## CsAuO2 (C2/m)
r2SCAN results
threshold energy for strong absorption (10 per micrometer): 3.156 eV
optical reflectance for 589 nm light: 16.30 %
index of refraction n for 589 nm light: 2.354
imaginary part of the refractive index at 589 nm: 0.015
index of refraction n for 193 nm light: 1.991

## LiCa2NS (P4/mmm)
r2SCAN+D3(BJ) results
threshold energy for strong absorption (10 per micrometer): 3.068 eV
optical reflectance for 589 nm light: 18.77 %
index of refraction n for 589 nm light: 2.526
imaginary part of the refractive index at 589 nm: 0.077
index of refraction n for 193 nm light: 1.997
imaginary part of the refractive index at 193 nm: 1.307

## rubidium iodate (Pmn2<sub>1</sub>)
GW (G0W0@r2SCAN) results
threshold energy for strong absorption (10 per micrometer): 4.494 eV
optical reflectance for 589 nm light: 11.26 %
index of refraction n for 589 nm light: 2.010
imaginary part of the refractive index at 589 nm: 0.000
index of refraction n for 193 nm light: 2.015
imaginary part of the refractive index at 193 nm: 0.972

## copper(I) aluminate (R-3m)
CAM-B3LYP results
threshold energy for strong absorption (10 per micrometer): 7.468 eV
optical reflectance for 589 nm light: 7.741 %
index of refraction n for 589 nm light: 1.771
imaginary part of the refractive index at 589 nm: 0.000
index of refraction n for 193 nm light: 1.992
imaginary part of the refractive index at 193 nm: 0.000

## bismuth orthoniobate (C2), with the lattice vectors of BiVO<sub>4</sub>
vdW-DF2 results
threshold energy for strong absorption (10 per micrometer): 4.412 eV
optical reflectance for 589 nm light: 15.52 %
index of refraction n for 589 nm light: 2.300
imaginary part of the refractive index at 589 nm: 0.000
index of refraction n for 193 nm light: 2.373
imaginary part of the refractive index at 193 nm: 1.291

## InRbF2Cl2 (P4/mmm, no. 123), in the CsInF2Cl2 lattice
mBJ results
threshold energy for strong absorption (10 per micrometer): 7.070 eV
optical reflectance for 589 nm light: 3.508 %
index of refraction n for 589 nm light: 1.461
imaginary part of the refractive index at 589 nm: 0.000
index of refraction n for 193 nm light: 1.676
imaginary part of the refractive index at 193 nm: 0.074

## Cs<sub>2</sub>HgTe<sub>2</sub> (I4/mmm)
r2SCAN+D3(BJ) results
threshold energy for strong absorption (10 per micrometer): 3.098 eV
optical reflectance for 589 nm light: 14.93 %
index of refraction n for 589 nm light: 2.259
imaginary part of the refractive index at 589 nm: 0.003
index of refraction n for 193 nm light: 1.716
imaginary part of the refractive index at 193 nm: 1.379

## RbCsO (F-43m)
MVS results
threshold energy for strong absorption (10 per micrometer): 3.017 eV
optical reflectance for 589 nm light: 12.11 %
index of refraction n for 589 nm light: 2.068
imaginary part of the refractive index at 589 nm: 0.000
index of refraction n for 193 nm light: 1.707
imaginary part of the refractive index at 193 nm: 0.692

## NaAgF2 (P63/mmc)
HSE06 results
threshold energy for strong absorption (10 per micrometer): 6.071 eV
optical reflectance for 589 nm light: 4.846 %
index of refraction n for 589 nm light: 1.565
imaginary part of the refractive index at 589 nm: 0.000
index of refraction n for 193 nm light: 1.893
imaginary part of the refractive index at 193 nm: 0.290

## K<sub>2</sub>HgTe<sub>2</sub> (I4/mmm)
r2SCAN results
threshold energy for strong absorption (10 per micrometer): 3.127 eV
optical reflectance for 589 nm light: 16.23 %
index of refraction n for 589 nm light: 2.349
imaginary part of the refractive index at 589 nm: 0.025
index of refraction n for 193 nm light: 1.799
imaginary part of the refractive index at 193 nm: 1.505

## YAgF<sub>4</sub> (P4/mmm), with the lattice vectors of LaAgF<sub>4</sub>
TASK results
threshold energy for strong absorption (10 per micrometer): 7.716 eV
optical reflectance for 589 nm light: 3.332 %
index of refraction n for 589 nm light: 1.447
imaginary part of the refractive index at 589 nm: 0.000
index of refraction n for 193 nm light: 1.591
imaginary part of the refractive index at 193 nm: 0.022

## GaBiTe<sub>2</sub> (R-3m)
MS0 results
threshold energy for strong absorption (10 per micrometer): 0.523 eV
optical reflectance for 589 nm light: 76.68 %
index of refraction n for 589 nm light: 3.283
imaginary part of the refractive index at 589 nm: 6.162
index of refraction n for 193 nm light: 1.880
imaginary part of the refractive index at 193 nm: 1.625

## ScSeCl (F-43m)
HSE06 results
threshold energy for strong absorption (10 per micrometer): 3.312 eV
optical reflectance for 589 nm light: 21.37 %
index of refraction n for 589 nm light: 2.719
imaginary part of the refractive index at 589 nm: 0.000
index of refraction n for 193 nm light: 1.269
imaginary part of the refractive index at 193 nm: 1.073

## CaMg<sub>2</sub>NBi (P4/mmm), with the lattice vectors of CaMg<sub>2</sub>NSb
mTASK results
threshold energy for strong absorption (10 per micrometer): 2.056 eV
optical reflectance for 589 nm light: 27.50 %
index of refraction n for 589 nm light: 3.119
imaginary part of the refractive index at 589 nm: 0.492
index of refraction n for 193 nm light: 1.653
imaginary part of the refractive index at 193 nm: 2.237

## SnCdSe<sub>2</sub> (Pmmn)
optPBE-vdW results
threshold energy for strong absorption (10 per micrometer): 1.341 eV
optical reflectance for 589 nm light: 49.01 %
index of refraction n for 589 nm light: 4.180
index of refraction n for 193 nm light: 1.270
imaginary part of the refractive index at 193 nm: 1.655

## Be4TeO3 (Amm2)
mBJ results
threshold energy for strong absorption (10 per micrometer): 4.608 eV
optical reflectance for 589 nm light: 15.22 %
index of refraction n for 589 nm light: 2.255
imaginary part of the refractive index at 589 nm: 0.210
index of refraction n for 193 nm light: 2.443
imaginary part of the refractive index at 193 nm: 1.060